First-principles data

1. a-InGaZnO₄, In atom (with a share of the trapped electrons; neighbours O at 2.15, 2.21, 2.30 and 2.33 Å; nearest metal Zn at 2.58 Å; 1.74 Å from the defect) at an O vacancy (charge 0; the missing O was bonded to 2 In and 2 Zn; nearest metals In at 1.7 Å, Zn at 1.8 Å, In at 2.4 Å, Ga at 3.0 Å and Zn at 3.5 Å): LAK on r2SCAN geometries (remark: such values missed their lab check, which had only other elements; a learned potential made the glass; includes a lasting rearrangement of the glass) nuclear quadrupole interaction constant C_Q(¹¹⁵In) 197 MHz, quadrupolar asymmetry 0.71
2. amorphous 10:1:1 indium-gallium-zinc oxide, In atom (neighbours O at 2.06, 2.15, 2.20 and 2.23 Å; H at 1.93 Å; nearest metal Zn at 2.95 Å; 1.87 Å from the defect) at an O vacancy holding two H (charge +2; as one H on metal and a hydroxyl; the missing O was bonded to 3 In and 1 Zn; nearest metals In at 1.9 Å, In at 2.3 Å, Zn at 2.6 Å, In at 2.8 Å and In at 3.4 Å): LAK on r2SCAN geometries (remark: such values missed their lab check, which had only other elements; a learned potential made the glass) nuclear quadrupole interaction constant C_Q(¹¹⁵In) 286 MHz, quadrupolar asymmetry 0.45
3. amorphous 2:1:1 indium-gallium-zinc oxide, In atom (bonded to 6 O; 3.86 Å from the defect) at an O vacancy (charge 0; the missing O was bonded to 1 In, 1 Ga and 2 Zn; nearest metals In at 1.5 Å, Ga at 1.8 Å, Zn at 1.8 Å, Zn at 2.8 Å and Ga at 3.7 Å): HSE06 on r2SCAN geometries (remark: such values missed their lab check, which had only other elements; a learned potential made the glass) nuclear quadrupole interaction constant C_Q(¹¹⁵In) 157 MHz